DFT results

Within RPBE//r2SCAN+rVV10, the reaction P(SiH3)3(g) + Cl* → P(SiH3)2* + SiH3Cl(g) (exchange with a surface group; the two bonds swap partners) at a surface Si atom on (111)-oriented Si surface capped with Cl atoms (cell area 1.15 nm²) (remark: not checked against measurements) is found to have a reactant adsorption energy (negative if bound) of 0.16 eV, an E_rxn (non-interacting reactants to non-interacting products) of 1.26 eV, a reaction energy ΔEr before product desorption, referenced to the separated reactants of 1.43 eV and a desorption energy E_des of the gaseous product of -0.16 eV.